At the RPBE ΔSCF on r2SCAN+rVV10 geometries level, a C atom (bonded to 3 C and Ru) of intact adsorbed Ru(EtCp)2 on adsorbate-free Rh (111) facet (adsorbate coverage of 1.01 per nm²) (remark: its lab check passed, but had no case like this; partly dissociated, with a bond stretched by over 18%; a charge-transfer final state, so the main line may lie higher) shows a binding energy of the C 1s photoemission line (zero at the Fermi level, calibrated using one measured line) of 284.67 eV.
At the HSE06 ΔSCF on r2SCAN+rVV10 geometries level, a C atom (bonded to 3 H and N; one of 6 alike) of intact adsorbed Ta(NtBu)(NMe2)3 on hydroxylated α-Al2O3(0001) termination with 15.3 μ-OH/nm² (adsorbate coverage of 0.73 per nm²) (remark: its lab check passed, but had no case like this) shows a BE(C 1s) relative to E_vac of the surface prior to adsorption (single-line experimental calibration) of 289.76 eV.
According to HSE06 ΔSCF on r2SCAN+rVV10 geometries, a C atom (in C4H9O; bonded to O and 3 C) of reacted tBuOH (split into C4H9O (on Zr) and H (on O)) on clean (-111)-oriented monoclinic ZrO2 surface (adsorbate coverage of 0.75 per nm²) (remark: its lab check passed, but had no case like this; other products may be lower) has a BE(C 1s) relative to E_vac of the surface prior to adsorption (single-line experimental calibration) of 291.40 eV.
According to RPBE ΔSCF on r2SCAN+rVV10 geometries, a C atom (in C2H6Ga; bonded to 3 H and Ga; one of 2 alike) of the adsorbed product of the step GaMe3 → GaMe2* + Me* on adsorbate-free Al (111) facet (adsorbate coverage of 0.91 per nm²) (remark: its lab check passed, but had no case like this; the product may have lower forms) has a binding energy of the C 1s photoemission line (zero at the Fermi level, calibrated using one measured line) of 283.50 eV.
According to HSE06 ΔSCF on r2SCAN+rVV10 geometries, a C atom (in C5H14NOSn; bonded to 3 H and C; one of 2 alike) of the adsorbed product of the step O-Sn(iPr)(NMe2)2* + H2O → O-Sn(iPr)(NMe2)(OH)* + HNMe2 (earlier: Sn(iPr)(NMe2)3 binds at O-H and loses NMe2 as HNMe2) on hydroxylated wurtzite ZnO(0001), with 5.6 bridging OH per nm² (coverage 0.92 per nm²) (remark: its lab check passed, but had no case like this; the slab has an unscreened polarization field; the slab's own field lowers the top's lines by roughly 0.2 eV against the substrate's; the product may have lower forms) has a BE(C 1s) relative to E_vac of the surface prior to adsorption (single-line experimental calibration) of 288.22 eV.
At the PBEsol ΔSCF on r2SCAN+rVV10 geometries level, a C atom (in C2H7OSn; bonded to 3 H and Sn; one of 2 alike) of the adsorbed product of the step O-SnMe3* + H2O → O-SnMe2(OH)* + CH4 (earlier: SnMe4 binds at O-H and loses Me as CH4) on non-crystalline InGaZnO4 carrying 6.9 OH per nm² of surface (adsorbate coverage of 0.86 per nm²) (remark: its lab check passed, but had no case like this; one small patch, and a learned potential made the glass; the surface is metastable, as it has a lower form; the product may have lower forms) shows a BE(C 1s) relative to E_vac of the surface prior to adsorption (single-line experimental calibration) of 289.39 eV.
According to PBEsol ΔSCF on r2SCAN+rVV10 geometries, a C atom (in C5H7O2; bonded to 3 H and C; one of 2 alike) of reacted acetylacetone (enol) (split into C5H7O2 (on Ti) and H (on O)) on TiO2(110) (rutile, clean surface) (adsorbate coverage of 0.87 per nm²) (remark: other products may be lower) has a BE(C 1s) relative to E_vac of the surface prior to adsorption (single-line experimental calibration) of 290.80 eV.
At the RPBE ΔSCF on r2SCAN+rVV10 geometries level, a C atom (bonded to H, 2 C and Hf; C-C 1.40 to 1.43 Å, C-Hf 2.50 Å; one of 3 alike) of intact adsorbed Hf(MeCp)2Me(OMe) on adsorbate-free Ru (0001) facet (adsorbate coverage of 0.63 per nm²) (remark: its lab check passed, but had no case like this; partly dissociated, with a bond stretched by over 18%; at best metastable, as a reacted form is lower) shows a binding energy of the C 1s photoemission line (zero at the Fermi level, calibrated using one measured line) of 284.45 eV.
According to r2SCAN ΔSCF on r2SCAN+rVV10 geometries, a C atom (in C2CoNO3; bonded to O and Co; one of 2 alike) of the adsorbed product of the step Co(CO)3(NO) → Co(CO)2(NO)* + CO on (0001)-oriented β-Si3N4 with surface concentrations of 6.0 × 10¹⁴ NH2/cm² and 6.0 × 10¹⁴ NH/cm² (adsorbate coverage of 0.67 per nm²) (remark: its lab check passed, but had no case like this; the product may have lower forms; less sure, as electrons probably drifted into a level that the hole pulls down) has a BE(C 1s) relative to E_vac of the surface prior to adsorption (single-line experimental calibration) of 290.92 eV.
At the r2SCAN ΔSCF on r2SCAN+rVV10 geometries level, a C atom (in C5H5; bonded to H and 2 C; C-C 1.36 to 1.47 Å; one of 2 alike) of the adsorbed product of the step MgCp2 → Mg(C5H5)* + C5H5* on bare Si(100) slab with p(2×2) dimer buckling (adsorbate coverage of 0.85 per nm²) (remark: its lab check passed, but had no case like this; the product may have lower forms; less sure, as electrons probably drifted into a level that the hole pulls down) shows a BE(C 1s) relative to E_vac of the surface prior to adsorption (single-line experimental calibration) of 289.62 eV.
At the r2SCAN ΔSCF on r2SCAN+rVV10 geometries level, a C atom (in C5HF6O2; bonded to O and 2 C) of reacted hexafluoroacetylacetone (enol) (split into C5HF6O2 (on Hf and O) and H (on O)) on clean (001)-oriented monoclinic HfO2 surface (adsorbate coverage of 0.95 per nm²) (remark: its lab check passed, but had no case like this; the surface is metastable, as it has a lower form; other products may be lower) shows a BE(C 1s) relative to E_vac of the surface prior to adsorption (single-line experimental calibration) of 291.71 eV.
According to PBEsol ΔSCF on r2SCAN+rVV10 geometries, a C atom (in C4H11NSi; bonded to 2 H, N and C) of reacted SiH3(NEt2) (split into C4H11NSi (on Mo) and 2 × H (on Mo)) on bare Mo(110) (coverage 0.89 per nm²) (remark: its lab check passed, but had no case like this; other products may be lower) has a binding energy of the C 1s photoemission line (zero at the Fermi level, calibrated using one measured line) of 285.83 eV.